We ran HISS on Pt at an interstitial site in cubic GaAs (overall spin moment 1 μB when the defect charge is +1, 0 μB when it is 0) (remark: such values missed their lab check) and found that its emission width at 0 K (electron capture at charge +1) is 0.14 eV and its emission width at 0 K (hole capture at charge 0) is 0.09 eV.
When a Te-for-O substitution in alpha-Al<sub>2</sub>O<sub>3</sub> (R-3c) (overall spin moment 0 μB when the defect charge is +2, 1 μB when it is +1) is calculated with r2SCAN (remark: such values missed their lab check), the emission width at 0 K (electron capture at charge +2) is 0.76 eV and the emission width at 0 K (hole capture at charge +1) is 0.65 eV.
When Mn on Ga's site next to Sn on Ga's site in wurtzite GaN (P63mc) (net spin 3 μB at charge +2 and 4 μB at charge +1) is calculated with DD-r2SCAN (remark: the pair isn't bound at some charges; such values missed their lab check), the emission width at 0 K (electron capture at charge +2) is 0.49 eV.
We ran HISS on a Zr-for-Ga substitution neighboring a vacant Ga site in β-Ga<sub>2</sub>O<sub>3</sub> (C2/m) (on two Ga sites with 4 and 6 O neighbours (mean bond lengths 1.84 and 2.00 Å, respectively), total moment 1 μB at q = -1 and 0 μB at q = -2, metastable geometry at q = -1 and -2) (remark: one charge is never the lowest (negative U); such values missed their lab check) and found that its emission width at 0 K (electron capture at charge -1) is 0.60 eV.
When N on O's site next to N on O's site in monoclinic HfO2 (P21/c) (on the O site with 4 Hf neighbours at a mean 2.20 Å and the O site with 4 Hf neighbours at a mean 2.20 Å, net spin 0 μB at charge 0 and 1 μB at charge -1, in a metastable form at charge 0) is calculated with DD-r2SCAN (remark: one charge is never the lowest (negative U); a lower electronic state was found; the host also self-traps holes; such values missed their lab check), the emission width at 0 K (hole capture at charge -1) is 0.49 eV.
When substitutional Sb neighboring the Si self-interstitial in diamond cubic Si (overall spin moment 1 μB when the defect charge is +2, 0 μB when it is +1) is calculated with r2SCAN (remark: it has rearranged away from the named sites; the pair isn't bound at some charges; such values missed their lab check), the emission width at 0 K (electron capture at charge +2) is 0.11 eV.
We ran HISS on a Cu-for-Zn substitution neighboring a vacant Zn site in wurtzite ZnO (P6<sub>3</sub>mc) (overall spin moment 3 μB when the defect charge is 0, 2 μB when it is -1) (remark: such values missed their lab check) and found that its emission width at 0 K (electron capture at charge 0) is 0.48 eV.
We ran HISS on Pt on Al's site in wurtzite AlN (P63mc) (net spin 1 μB at charge -2 and 0 μB at charge -3) (remark: such values missed their lab check) and found that its emission width at 0 K (electron capture at charge -2) is 0.39 eV and its emission width at 0 K (hole capture at charge -3) is 0.44 eV.
When a Co-for-Ti substitution in anatase TiO<sub>2</sub> (I4<sub>1</sub>/amd) (overall spin moment 2 μB when the defect charge is +1, 1 μB when it is 0) is calculated with HISS (remark: the same atoms are lower as another defect; a lower electronic state was found; such values missed their lab check), the emission width at 0 K (electron capture at charge +1) is 0.57 eV.
We ran r2SCAN on Cl on C's site next to a vacancy of Si in 4H-SiC (P63mc) (on the hexagonal site of C and the quasi-cubic site of Si, net spin 2 μB at charge +1 and 1 μB at charge 0) (remark: the spin is unsure; such values missed their lab check) and found that its emission width at 0 K (electron capture at charge +1) is 0.31 eV and its emission width at 0 K (hole capture at charge 0) is 0.34 eV.
We ran DD-r2SCAN on a Ta-for-Hf substitution in ordered Hf<sub>0.5</sub>Zr<sub>0.5</sub>O<sub>2</sub> (Pc) (overall spin moment 2 μB when the defect charge is -1, 1 μB when it is -2) (remark: one charge is never the lowest (negative U); the host also self-traps holes; such values missed their lab check) and found that its emission width at 0 K (hole capture at charge -2) is 0.46 eV.
When substitutional Au in cubic diamond (C) (overall spin moment 3 μB when the defect charge is 0, 2 μB when it is -1) is calculated with r2SCAN (remark: such values missed their lab check), the emission width at 0 K (hole capture at charge -1) is 0.18 eV.
When N on O's site in hexagonal La2O3 (P-3m1) (net spin 0 μB at charge +1 and 1 μB at charge 0, in a metastable form at charge +1) is calculated with HISS (remark: one charge is never the lowest (negative U); a lower electronic state was found; such values missed their lab check), the emission width at 0 K (electron capture at charge +1) is 0.44 eV.
We ran r2SCAN on an Ag-for-Zr substitution in baddeleyite (ZrO<sub>2</sub>) (overall spin moment 0 μB when the defect charge is -1, 1 μB when it is -2) (remark: the host also self-traps holes; such values missed their lab check) and found that its emission width at 0 K (hole capture at charge -2) is 0.45 eV.
When a N-for-O substitution in bixbyite Sc<sub>2</sub>O<sub>3</sub> (overall spin moment 1 μB when the defect charge is +2, 0 μB when it is +1) is calculated with HSE06 (remark: such values missed their lab check), the emission width at 0 K (electron capture at charge +2) is 0.66 eV.
We ran HSE06 on a Ge-for-Si substitution neighboring a vacant O site in alpha-quartz SiO<sub>2</sub> (overall spin moment 1 μB when the defect charge is -1, 0 μB when it is -2) (remark: the same atoms are lower as another defect; such values missed their lab check) and found that its emission width at 0 K (hole capture at charge -2) is 0.60 eV.
We ran r2SCAN on a Ga-on-P antisite in cubic GaP (overall spin moment 2 μB when the defect charge is 0, 1 μB when it is -1) (remark: the spin is unsure; such values missed their lab check) and found that its emission width at 0 K (electron capture at charge 0) is 0.18 eV and its emission width at 0 K (hole capture at charge -1) is 0.15 eV.
We ran DD-r2SCAN on interstitial H in cubic Y2O3 (Ia-3) (net spin 1 μB at charge 0 and 0 μB at charge -1, in a metastable form at charge 0) (remark: one charge is never the lowest (negative U); such values missed their lab check) and found that its emission width at 0 K (electron capture at charge 0) is 0.61 eV.
When an Al-for-Si substitution neighboring a Si-on-N antisite in β-Si<sub>3</sub>N<sub>4</sub> (N site with 3 Si ligands, mean bond length 1.73 Å, net spin moment 1 μB when the charge is +3 and 0 μB when it is +2, metastable geometry at charge +3) is calculated with HISS (remark: it has rearranged away from the named sites; one charge is never the lowest (negative U); such values missed their lab check), the emission width at 0 K (electron capture at charge +3) is 0.65 eV.
When a Tc-for-Sn substitution in rutile SnO<sub>2</sub> (overall spin moment 1 μB when the defect charge is +2, 2 μB when it is +1) is calculated with r2SCAN (remark: such values missed their lab check), the emission width at 0 K (electron capture at charge +2) is 0.48 eV.
When H at an interstitial site in h-BN (overall spin moment 1 μB when the defect charge is 0, 0 μB when it is -1) is calculated with r2SCAN (remark: one charge is never the lowest (negative U); such values missed their lab check), the emission width at 0 K (electron capture at charge 0) is 0.65 eV and the emission width at 0 K (hole capture at charge -1) is 0.50 eV.
We ran DD-r2SCAN on a Re-for-Cd substitution in sphalerite-type CdTe (total spin moment of 4 μB in the +1 charge state and 5 μB in the 0 charge state, with a metastable structure in the +1 charge state) (remark: such values missed their lab check) and found that its emission width at 0 K (electron capture at charge +1) is 0.13 eV and its emission width at 0 K (hole capture at charge 0) is 0.10 eV.
When a Rh-for-In substitution in bixbyite In<sub>2</sub>O<sub>3</sub> (Ia-3) (In site with 6 O ligands, mean bond length 2.18 Å, net spin moment 1 μB when the charge is +1 and 0 μB when it is 0) is calculated with HSE06 (remark: the host also self-traps holes; such values missed their lab check), the emission width at 0 K (hole capture at charge 0) is 0.42 eV.
When a vacant Zr site in O4 Si1 Zr1 (I4<sub>1</sub>/amd) (overall spin moment 2 μB when the defect charge is +2, 1 μB when it is +1) is calculated with HISS (remark: such values missed their lab check), the emission width at 0 K (electron capture at charge +2) is 0.64 eV.
When Mn on B's site in cubic BAs (F-43m) (net spin 4 μB at charge 0 and 5 μB at charge -1) is calculated with HSE06 (remark: such values missed their lab check), the emission width at 0 K (electron capture at charge 0) is 0.11 eV and the emission width at 0 K (hole capture at charge -1) is 0.10 eV.